Q: What does r²SCAN give for Pb₃V₄O₁₃ in No. 160?
A: The net magnetic moment μ is 0.00 μB/atom.

Q: What does r²SCAN give for LuGa2AlO6 in R3?
A: The calculated minimum direct energy gap is 3.970 eV.

Task: estimate the r²SCAN result for TaNbS₈ in No. 89.
Answer: unit-cell edge length a 5.533 angstrom, c-axis length 6.160 angstrom, density ρ 4.671 g cm⁻³, average nearest-neighbor distance ⟨dNN⟩ 2.246 angstrom, shortest Nb nearest-neighbour distance 2.569 angstrom and largest Nb–ligand distance in the first coordination shell 2.569 angstrom

Task: estimate the TPSS result for Sn₇Ge₃C₂ in No. 156 (remark: doubtful: it includes the strain energy of another functional's geometry).
Answer: enthalpy of formation 0.49 eV atom⁻¹

Task: estimate the PBE result for a sheet of BiSbS3 (remark: without LO-TO splitting).
Answer: highest-frequency Γ mode without LO–TO splitting 267 1/cm

Q: What does AM05 give for TiMoAl6 in Cmmm?
A: The DOS near EF (about ±0.2 eV) is 0.259 states/eV per atom.

Task: estimate the PBE result for LaAlO3 in R-3c (on the lattice of LaCrO3).
Answer: average nearest-neighbor distance ⟨dNN⟩ 2.075 angstrom and ⟨dNN⟩ (Al site, 6-fold coordination) 1.967 angstrom

Q: What does PBE give for ZrTaCSi in No. 160 (under 3 GPa pressure)?
A: The unit-cell edge length a is 3.207 angstrom, the c-axis length is 20.03 angstrom, the density ρ is 8.720 g cm⁻³, the average nearest-neighbor distance ⟨dNN⟩ is 2.346 angstrom, the shortest C nearest-neighbour distance is 2.188 angstrom and the largest C–ligand distance in the first coordination shell is 2.283 angstrom.